Calculated properties

Compound & Space group & System & Method & Remark & Result \\
\hline
an NbOI2-type monolayer of NbOCl2 & - & at +4% strain along the metal-oxygen chain axis with the other axis held, in a form with no polar shift, on the polar form's lattice & r2SCAN+rVV10 & not checked against measurements & ΔE relative to the polar phase 368.57 meV per 8-atom cell \\
the gas-phase reaction Ge(OMe)4 → GeH(OMe)3 + HCHO & - & - & transition-state theory on r2SCAN-D4//PBE0-D3(BJ) & not checked against measurements & log10 of the high-pressure-limit unimolecular rate constant k∞ in s⁻¹ at 200 °C -14.7; log10 of the high-pressure-limit unimolecular rate constant k∞ in s⁻¹ at 300 °C -9.7; log10 of the high-pressure-limit unimolecular rate constant k∞ in s⁻¹ at 400 °C -6.2 \\
RhSi & Pnma & free-standing 0.31 nm thick (010) film, 2 atomic layers, 300 K, current along [001] & PBEsol + non-self-consistent spin-orbit coupling on rescaled r2SCAN geometries & not checked against measurements; very sensitive to the Fermi level & ballistic conductance divided by width (Gb/W) 2.12 G₀/nm; ballistic Landauer conductance per cross-sectional area G/A 0.534 ×10¹⁵ S/m²; ballistic conductance per unit area relative to bulk 2.27; electrical conductivity normalized to the bulk value for the same constant relaxation time 2.28 \\
gas-phase protolysis Ir(acac)(cod) + CH3OH → Ir(CH3O)(cod) + Hacac & - & Hacac: acetylacetone (enol), acac: acetylacetonate, cod: 1,5-cyclooctadiene & collision-limit rate theory on ωB97M-V//ωB97X-D3(BJ) & this method missed its lab check on rates; no saddle was found, and the real rate may be far lower & log10 of an upper limit on the reaction probability per collision at 100 °C in the high-pressure limit -19.7; log10 of an upper limit on the reaction probability per collision at 200 °C in the high-pressure limit -15.2; log10 of an upper limit on the reaction probability per collision at 300 °C in the high-pressure limit -12.3; log10 of an upper limit on the reaction probability per collision at 400 °C in the high-pressure limit -10.2 \\